- diamond cubic Si in Fd-3m, Sn on Si's site next to Zn on Si's site, charge -1, spin 1/2, about C3v symmetry, nucleus: Sn with 3 Si at 2.53 to 2.54 Å and 1 Zn at 2.66 Å, part of the defect and with the most spin: DD-PBE0 on HSE06 geometries atomic spin population (Voronoi partitioning) 0.270 electrons